DFT results

Formula & Case & Theory & Remark & Log10 of the equilibrium fractional coverage by the intact molecule, ignoring reactions (250 °C) \\
\hline
amorphous SiO₂ with 4.1×10¹⁴ OH/cm² & H2 adsorbed on a full inhibitor layer of benzotriazole (bound by benzotriazole + OH* → C6H4N3* + H2O; 2.1 per nm²), 10 Pa gas pressure, 1.45 nm² cell & transition-state theory on HSE06-D3(BJ)//r2SCAN+rVV10 & r2SCAN+rVV10 missed its lab check on layers' densities and losses; one patch of a glass that a learned potential made; the slab has a lower form & -6.9 \\
a-Si₃N₄ slab terminated by NH₂ (4.3 nm⁻²) and NH (4.3 nm⁻²) & dicarbonyl(methylcyclopentadienyl)(nitrosyl)molybdenum adsorbed, 10 Pa gas pressure, 1.16 nm² cell & transition-state theory on rev-vdW-DF2//r2SCAN+rVV10 & not checked against measurements; one patch of a glass that a learned potential made; the slab has a lower form & -7.6 \\
bare W(110) & tetrakis(tert-butoxo)hafnium adsorbed on a full inhibitor layer of butanethiol (bound by BuSH → C4H9* + S* + ½ H2; 2.7 per nm²), less one molecule per cell,, 1.48 nm² cell, gas at 10 Pa & transition-state theory on optB88-vdW//r2SCAN+rVV10 & not checked against measurements; with estimated vibrations & -3.0 \\
bare Ru(0001) & tricarbonyl(trimethylenemethane)ruthenium adsorbed on a full inhibitor layer of 1,3-dimethylimidazol-2-ylidene (bound by IMe → C5H7N2* + ½ H2; 3.8 per nm²), 1.57 nm² cell, gas at 10 Pa & transition-state theory on rev-vdW-DF2//r2SCAN+rVV10 & not checked against measurements; with estimated vibrations & -10.2 \\